Computed values

| crystal | space group | method | strongest IR peak position [cm^-1] | intensity of the strongest IR band [km/mol] | combined IR intensity of all vibrational modes [km/mol] | wavenumber of the highest-lying longitudinal polar phonon [cm^-1] |
|---|---|---|---|---|---|---|
| TiGe2O6 | C2/c | DFT-r2SCAN | 672 | 1770 | 9156 | 995 |
| orthorhombic CsCN7 | No. 19 | DFT-r2SCAN | 2232 | 512 | 1732 | 2254 |
| monoclinic CdCN3H6Br3 | No. 15 | r²SCAN+rVV10 and r²SCAN | 3630 | 1127 | 6971 | 3650 |
| tetragonal BeP2 | No. 92 | DFT-r2SCAN | 559 | 94.1 | 272 | 628 |
| monoclinic Zn2HgSe3 | No. 9 | r²SCAN+rVV10 and r²SCAN | 199 | 141 | 1099 | 241 |
| Mg2ZrO4 | C2/m | DFT-r2SCAN | 332 | 1352 | 5820 | 750 |
| hexagonal Dy3Se4O12F | No. 186 | DFT-r2SCAN | 699 | 2947 | 10334 | 893 |
| monoclinic ScZn2AsO6 | No. 15 | DFT-r2SCAN | 520 | 1400 | 7511 | 754 |
| triclinic FeAg3F8 | No. 1 | PBEsol+U | 394 | 365 | 2773 | 543 |
| orthorhombic ScGd3O6 | No. 36 | r²SCAN and HSE06 | 324 | 1540 | 8825 | 683 |
| monoclinic V3NbO8 | No. 8 | r²SCAN+U and HSE06 | 441 | 3035 | 16220 | 957 |
| tetragonal Ca2Ba2P2O | No. 139 | r²SCAN+rVV10 and r²SCAN | 169 | 2251 | 4990 | 411 |
| orthorhombic AlPS4 | No. 23 | r²SCAN+rVV10 and r²SCAN | 446 | 1477 | 2070 | 600 |
| monoclinic Y2Si4CN6 | No. 14 | DFT-r2SCAN | 777 | 2715 | 17406 | 1035 |
| orthorhombic MoMgTeO6 | No. 18 | r²SCAN+rVV10 and r²SCAN | 682 | 1280 | 8414 | 986 |
| monoclinic Mo2ZnO7 | No. 4 | DFT-r2SCAN | 795 | 2926 | 8470 | 996 |